DFT results

With RPBE, we obtain for adsorbed H2S on bare Rh(111) (1.01 intact molecules per nm²) (remark: at best metastable, as a reacted form is lower in r2SCAN+rVV10) a min. d(S–Rh), adsorbate S to surface Rh of 2.29 angstrom.